Calculated properties

With transition-state theory on r²SCAN+rVV10, we obtain for the reaction O-H* + Ru(EtCp)(NC4H4) → O-Ru(EtCp)* + pyrrole (Ru(EtCp)(NC4H4) = (ethylcyclopentadienyl)(pyrrolyl)ruthenium) at a full inhibitor layer of bis(dimethylamino)dimethylsilane (bound by SiMe2(NMe2)2 + H* → SiC4H12N* + C2H7N; 2.1 per nm²), less one molecule per cell, on a-SiO<sub>2</sub> with a surface OH coverage of 4.1 per nm² (at a gas pressure of 10 Pa, in a 1.45 nm² simulation cell) (remark: not checked against measurements; no saddle was found; one patch of a glass that a learned potential made; the products lie above the transition state; the reference layer relaxed to a lower form; the slab has a lower form; with estimated vibrations) a log10(net TOF / s⁻¹) at 150 °C, without competing reactions of -10.0, a log10(net TOF / s⁻¹) at 250 °C, without competing reactions of -7.4 and a log10(net TOF / s⁻¹) at 350 °C, without competing reactions of -5.6.
With rev-vdW-DF2, we obtain for the reaction cyclo[CH(SiCl2)CHCHCHCH]* → cyclo[CH(SiCl)CHCHCHCH]* + Cl* on Ni/Si-terminated NiSi(010) (axes b < a < c) (remark: not checked against measurements) a reaction energy at infinite separation of the adsorbed species of -0.19 eV.
Calculations on an isolated neutral N–Tl atom pair (lowest electronic state found, relative to the separated-atom limit) with scalar-relativistic LDA (remark: not checked against measurements; lacks spin-orbit coupling, which matters here) yield a potential energy of interaction with the atoms 1.4 Å apart of 5.919 eV, a potential energy of interaction with the atoms 1.5 Å apart of 2.336 eV, a potential energy of interaction with the atoms 1.6 Å apart of 0.286 eV, a potential energy of interaction with the atoms 1.8 Å apart of -1.551 eV and a potential energy of interaction with the atoms 2 Å apart of -2.278 eV.
Calculations on the etch step (*Si)GeF3 + HCl(g) → *SiH + GeClF3(g) (HCl breaking the last Ge-Si back bond) on slab of Si(111) whose top-layer atoms are each capped with one H (1.15 nm² slab model) with r²SCAN+rVV10 (remark: not checked against measurements) yield an E<sub>ads</sub> = E(surface + reactant) − E(surface) − E(reactant) of -0.26 eV, a reaction energy from separated reactants to separated products of 0.21 eV, a reaction energy from separated reactants to adsorbed products of -0.02 eV and an energy required to desorb the volatile reaction product of 0.23 eV.
Calculations on the reaction [C4H9S]* + Ru(tmm)(CO)3 → [C4H9S]Ru(tmm)(CO)2* + CO (Ru(tmm)(CO)3 = tricarbonyl(trimethylenemethane)ruthenium) at a full inhibitor layer of butanethiol (bound by BuSH → C4H9S* + ½ H2; 5.7 per nm²), less one molecule per cell, on pristine Ru(0001) (at a gas pressure of 10 Pa, in a 1.57 nm² simulation cell) with transition-state theory on r²SCAN+rVV10 (remark: not checked against measurements; from a constrained structure, not a true saddle; the true top may be higher; with estimated vibrations) yield a log₁₀ of the Arrhenius prefactor for the surface reaction starting from the adsorbed state, in s⁻¹, at 250 °C of 12.5 and a log10[k(250 °C)/s⁻¹] for the adsorbed precursor state reacting of -1.9.
Calculations on antisite gallium on the zinc sublattice neighboring the oxygen self-interstitial in InGaZnO<sub>4</sub> (space group P2/m) (Ga and Zn ordered in rows, charge 0, spin 1/2, about C1 symmetry, nucleus: Ga with 5 O at 1.88 to 1.92 Å, part of the defect, 1.88 Å from the atom with the most spin) with HSE06 (remark: this charge is never the stable one) yield a ⁶⁹Ga quadrupole coupling constant of 24.3 MHz, a η of 0.69, a spin density integrated over the atom's Voronoi cell of -0.009 electrons, a s-orbital spin population in the atom's PAW sphere of -0.006 electrons, a p-projected spin magnetization within the atom's PAW sphere of -0.008 electrons and a d contribution to the site's PAW-sphere spin magnetisation of 0.002 electrons.
Calculations on a substitutional lanthanum impurity at the hafnium site neighboring interstitial hydrogen in monoclinic HfO<sub>2</sub> (total magnetic moment 1 μB for q = -1 and 0 μB for q = -2, metastable configuration at q = -1) with DD-r²SCAN (remark: one charge is never the lowest (negative U); such values missed their lab check) yield a Franck–Condon shift d<sub>FC</sub> in charge state -1, from the geometry of charge state -2 of 1.67 eV, a Huang–Rhys factor S for relaxation in charge state -1 from the geometry of charge state -2 of 61, an effective phonon energy at charge -1, -1/-2 configuration coordinate of 24 meV, a Franck–Condon shift d<sub>FC</sub> in charge state -2, from the geometry of charge state -1 of 2.12 eV, a Huang–Rhys factor S for relaxation in charge state -2 from the geometry of charge state -1 of 65 and an effective phonon energy at charge -2, -1/-2 configuration coordinate of 30 meV.
With r²SCAN, we obtain for a Zn atom (bonded to 4 O; 3.05 Å from the defect) at interstitial H (charge -1; as a hydroxyl; nearest metals In at 2.6 Å, In at 2.7 Å, In at 3.0 Å, Zn at 3.0 Å and In at 3.2 Å) in amorphous oxide with a metal composition of In:Ga:Zn = 4:2:3 (remark: such values missed their lab check; a learned potential made the glass; metals trap two of the electrons, and in HSE06 such forms are almost never as stable as charge +1) a C_Q(⁶⁷Zn) of -28.9 MHz and a quadrupole asymmetry parameter η of 0.82.